Simulation summary

NaLiNiF6 (P321) | r2SCAN+U | enthalpy of formation: -2.34 eV atom⁻¹